DFT (PBE) predicts that a neutral B vacancy in LaNi2B2C (I4/mmm) (30-atom cell) has an average DOS within approximately ±0.4 eV of the Fermi level of 0.349 states/eV per atom.
DFT (PBEsol) predicts that a neutral C-site vacancy (VC) (next to 3 Si and 1 Sn) in GeSi2C2Sn (Cm) (simulation box of 36 atoms) has an average DOS within approximately ±0.4 eV of the Fermi level of 0.147 states/eV per atom.
PBE+D3(BJ) gives an As dopant on a Ge site (AsGe) (site 4 of 4) in Sn3Si3C2Ge4 (Pmm2) (25% As substitution) an average DOS within approximately ±0.4 eV of the Fermi level of 0.261 states/eV per atom.
DFT (PBEsol) gives N substituting for C (site 1 of 5) in MoSi4C5 (R3m) (20% N) (remark: doubtful: the average over energy may be far from the value at the Fermi level itself, and can even change the other way) an average DOS within approximately ±0.4 eV of the Fermi level of 0.189 states/eV per atom.
DFT (r2SCAN) predicts that a Fe dopant on a Pd site (FePd) in PdNiZn2 (Pmmm) (on 1 of 8 sublattice sites) has an average DOS within approximately ±0.4 eV of the Fermi level of 0.360 states/eV per atom, a spin polarisation of the electronic states near the Fermi level of -14.22 %, a total magnetization of the cell of 2.129 Bohr magnetons and a largest local spin magnetic moment μ_spin of 2.727 Bohr magnetons.
RPBE predicts that Ag (Fm-3m) has an average DOS within approximately ±0.4 eV of the Fermi level of 0.311 states/eV per atom.
DFT (PBEsol) gives an As dopant on a Si site (AsSi) (site 2 of 2) in TaTi3Si4 (Pmmm) (12.5% As substitution) an average DOS within approximately ±0.4 eV of the Fermi level of 0.567 states/eV per atom.
DFT (PBEsol) gives CdAg (P4/mmm) an average DOS within approximately ±0.4 eV of the Fermi level of 0.256 states/eV per atom.
r2SCAN+SOC predicts that an In dopant on a Si site (InSi) (site 4 of 9) in GeSi9C2 (Cm) (on 1 of 18 sublattice sites) has an average DOS within approximately ±0.4 eV of the Fermi level of 0.165 states/eV per atom.
r2SCAN+D3(BJ)-ATM gives ScCuSi (P31m) an average DOS within approximately ±0.4 eV of the Fermi level of 0.210 states/eV per atom.
LAK predicts that an O dopant on a N site (ON) (site 3 of 3) in Ti4NbN5 (Immm) (20% O substitution) has an average DOS within approximately ±0.4 eV of the Fermi level of 0.491 states/eV per atom.
rev-vdW-DF2 gives a neutral native C interstitial (C_{i}) in ZrTa5C6 (P-3m1) (simulation box of 36 atoms) an average DOS within approximately ±0.4 eV of the Fermi level of 0.302 states/eV per atom.